We ran DFT-r2SCAN on vacancy-mediated bismuth diffusion in ScAl (Pm3̄m) (initial configuration Bi on Sc site plus V(Sc), ground-state pair has Bi shifted to the Al site) and found that its Bader charge on Bi at the saddle point is -1.59 e, its transition-state bismuth magnetic moment is 0 Bohr magnetons, its defect relaxation volume in the saddle-point configuration is 6.1 Å3, its d_min(Bi-Sc) at the TS is 2.83 angstrom and its d_min(Bi-Al) at the TS is 2.95 angstrom.